When CuAu-ordered GaAlN2 [P-4m2] (+0.8% biaxial strain in the (001) plane) is calculated with PBE+D3(BJ), the direction-averaged hole mass m_h (harmonic mean) is 0.519 m_e.